- HfTaNb (space group Cm): LDA near-Fermi-level density of states (DOS, window half-width ≈ 0.4 eV) 1.284 states/eV per atom
- In2GaAl3Sb6 (space group Pmm2), neutral Al vacancy (site 2 of 2), 48-atom cell, from the pure elements: WC (remark: doubtful: it includes the strain energy of another functional's geometry) defect formation enthalpy ΔHf 2.2 eV
- Ti9ZnIn2 (space group P4/mmm), neutral titanium vacancy (site 4 of 4), 24-atom supercell, elemental reference states: r2SCAN defect formation enthalpy ΔHf 2.1 eV
- Sr2Au3Ga4Bi (space group P-4m2): HSE06 near-Fermi-level density of states (DOS, window half-width ≈ 0.4 eV) 0.323 states/eV per atom